DFT results

r²SCAN run on Mg3RhPt2 [P-3m1] finished: real part of the dielectric constant at a wavelength of 633 nm = -12, ε2 at 633 nm = 19